Crystal, Symmetry, System, Functional, Remark, Result, experiment
SrPb2Te3, "P-3m1, #164", -, PET-MAD-S 1.6 (machine-learned potential), without LO-TO splitting, highest Γ-point phonon frequency 137 cm-1, -
SrNiAuZn2, "Cmcm, #63", -, GGA-PBEsol, -, cell volume per atom 18.9 Å³/atom, -
barium oxide, "P6_3/mmc, #194", -, HSE, -, computed lowest direct band-gap energy E_dir 3.458 eV, "BaO (NaCl type, Fm-3m): smallest direct gap = 3.98 eV (single crystal, 2 K, direct gap at X point)"
TaRuAs, "F-43m, #216", (111)-plane biaxial strain: -1.5%, GW (G0W0 from r2SCAN), -, computed band gap 0.79 eV, -
ordered In0.25Ga0.5Al0.25As, "Cm, #8", -, r²SCAN, -, average As-site bond length (4 nearest neighbors) 2.504 Å, -
NaAlHf2O6, "R3, #146", -, DFT-LDA, -, ΔHf -3.49 eV/atom, -
Ta3Ir5, Amm2, at 6 GPa, GGA-PBEsol, -, DOS within ~0.2 eV of EF 0.547 states/eV per atom, -
NiAgCu3, "Imm2, #44", "+3% (001) biaxial strain, out-of-plane dimension fixed", GGA-PBEsol, -, computed band gap 0.00 eV, -